Simulation summary

Task: estimate the DFT-r2SCAN result for Cd on Ga's site next to interstitial Ga in wurtzite GaN [P63mc] (charge 0, atom: Cd with 4 N at 2.12 to 2.29 Å and 1 Ga at 2.71 Å, part of the defect).
Answer: ground-state q_Bader(Cd) 0.96 e

Q: What does rev-vdW-DF2//r²SCAN+rVV10 give for the reaction O-H* + TiCp(NMe2)3 → O-Ti(C5H5)(NMe2)2* + HNMe2 (first ligand exchange) on hydroxylated α-Al2O3(0001), with 15.3 bridging OH per nm² (1.37 nm² cell) (remark: r2SCAN+rVV10 missed its lab check on barriers; a lower path may exist)?
A: The activation energy from the adsorbed state is 1.46 eV, the barrier height measured from the separated reactants is 0.57 eV and the E(TS) − E(adsorbed products) is 0.11 eV.